Task: estimate the BLYP+D3 result for an O atom occupying a N lattice site (site 2 of 3) in Ga6Al2N3As5 (P1, No. 1) (on 1 of 6 sublattice sites) (remark: doubtful: it includes the strain energy of another functional's geometry).
Answer: substitution energy E_sub -2.05 eV

Task: estimate the DFT (r2SCAN) result for the (101) surface of RhSn2 (I4/mcm) (6.4 Å film).
Answer: work function 4.38 eV

Task: estimate the hybrid DFT (HSE06) result for the (100) surface of In3Ga2Sn2 (C2/m) (10.2 Å film).
Answer: computed energy gap 0.00 eV

Q: What does MACE-MPA-0 (machine-learned potential) give for the (11-20) surface of BaLaNO (R3m) (11.3 Å film)?
A: The surface energy γ is 0.69 J/m2.

Q: What does DFT (r2SCAN) give for a (100) film of FeCo2Pt (about 7 Å thick)?
A: The work function is 4.59 eV.

Task: estimate the DFT (r2SCAN) result for a neutral H interstitial in Ni3Cu4 (I4/mmm) (35-atom cell).
Answer: maximum change in position of a host atom 0.067 Å

Task: estimate the BEEF-vdW result for TiMo3STe7 (Pm, No. 6).
Answer: N(E) within ~0.4 eV of EF 0.510 states/eV per atom

Task: estimate the DFT (r2SCAN) result for a N atom occupying an O lattice site (site 5 of 5) in Ba2NiTe4O10Cl2 (P-1, No. 2) (on 1 of 20 sublattice sites).
Answer: lattice constant a 5.445 Å, b 7.829 Å, c lattice constant 9.075 Å, avg. dopant–NN distance (2 neighbors) 1.951 Å and change in cell volume per atom 0.147 %